Task: estimate the ωB97M-V//ωB97X-D3(BJ) result for the gas-phase protolysis SiH3N(CH3)2 + CH3C(O)OH → SiH2(N(CH3)2)(OC(CH3)(O)) + H2 (remark: this method missed its lab check on activation energies).
Answer: 298 K activation enthalpy for the singlet channel measured from the separated-reactant asymptote 73.5 kJ mol⁻¹

Q: What does PW6B95-D3(BJ)//ωB97X-D3(BJ) give for the gas-phase abstraction Ir(EtCp)(CO)2 + NH2 → Ir(cyclo[C(CHCH3)CHCHCHCH])(CO)2 + NH3 (remark: the same calculation in ωB97M-V missed its lab check on activation energies)?
A: The activation enthalpy at 298 K relative to the separated reactants on the doublet surface is 10.0 kJ mol⁻¹.

Q: What does r2SCAN-D4//ωB97X-D3(BJ) give for the gas-phase ligand exchange Ti(CH3)2Cp2 + BH3 → TiH(CH3)Cp2 + BH2CH3 (remark: not checked against measurements)?
A: The 298 K activation enthalpy for the singlet channel measured from the separated-reactant asymptote is -12.2 kJ mol⁻¹.

Task: estimate the PW6B95-D3(BJ)//ωB97X-D3(BJ) result for the gas-phase reaction Rh(Me-amd)(CO) + CH4 → RhH(Me-amd)(CH3)(CO) (Me-amd: N,N'-dimethylacetamidinate) (remark: the same calculation in ωB97M-V missed its lab check on activation energies).
Answer: 298 K activation enthalpy for the singlet channel measured from the separated-reactant asymptote -3.0 kJ mol⁻¹

Task: estimate the PW6B95-D3(BJ)//ωB97X-D3(BJ) result for the gas-phase protolysis MoHCp(CO)3 + HCl → MoHCl(CO)3 + CpH (remark: the same calculation in ωB97M-V missed its lab check on activation energies).
Answer: 298 K activation enthalpy for the singlet channel measured from the separated-reactant asymptote 144.7 kJ mol⁻¹

Q: What does ωB97M-V//ωB97X-D3(BJ) give for the gas-phase formation of Ga(CH3S)F2 and HF from GaF3 and CH3SH by protonolysis (remark: this method missed its lab check on activation energies; the saddle lies below the separated products)?
A: The 298 K activation enthalpy for the singlet channel measured from the separated-reactant asymptote is -42.9 kJ mol⁻¹.

Task: estimate the PBE0-D3(BJ)//ωB97X-D3(BJ) result for the gas-phase oxidative addition Cu(acac) + CH3CH2I → Cu(C2H5)(acac)I (acac: acetylacetonate) (remark: the same calculation in ωB97M-V missed its lab check on activation energies; backside and radical paths weren't searched).
Answer: 298 K activation enthalpy for the singlet channel measured from the separated-reactant asymptote -40.3 kJ mol⁻¹

Task: estimate the PBE0-D3(BJ)//ωB97X-D3(BJ) result for the gas-phase formation of SiClF3 and HCl from SiCl2F2 and HF by protonolysis (remark: the same calculation in ωB97M-V missed its lab check on activation energies).
Answer: 298 K activation enthalpy for the singlet channel measured from the separated-reactant asymptote 98.2 kJ mol⁻¹

Task: estimate the ωB97M-V//ωB97X-D3(BJ) result for the gas-phase formation of RhCl(PF3)4 and H2 from RhH(PF3)4 and HCl by protonolysis (remark: this method missed its lab check on activation energies).
Answer: 298 K activation enthalpy for the singlet channel measured from the separated-reactant asymptote 146.3 kJ mol⁻¹

Task: estimate the r2SCAN-D4//ωB97X-D3(BJ) result for the gas-phase oxygen transfer Ir(C2H4)(acac) + N2O → IrO(C2H4)(acac) + N2 (acac: acetylacetonate) (remark: the same calculation in ωB97M-V missed its lab check on activation energies; strong spin-orbit coupling is left out; a far lower saddle may exist).
Answer: ΔH‡(298 K) relative to separated reactants on the triplet surface 46.2 kJ mol⁻¹

Q: What does ωB97M-V//ωB97X-D3(BJ) give for the gas-phase formation of RuOF3I and HF from RuOF4 and HI by protonolysis (remark: this method missed its lab check on activation energies; part of the path wasn't followed, so the barrier may be higher)?
A: The 298 K activation enthalpy for the singlet channel measured from the separated-reactant asymptote is 48.4 kJ mol⁻¹.

Q: What does CCSD(T)//ωB97X-D3(BJ) give for the gas-phase formation of Ge(OH)4 and H2 from GeH(OH)3 and H2O by protonolysis (remark: the same calculation in ωB97M-V missed its lab check on activation energies; its basis overbinds saddles with such heavy atoms, so the barrier is probably too low)?
A: The 298 K activation enthalpy for the singlet channel measured from the separated-reactant asymptote is 154.7 kJ mol⁻¹.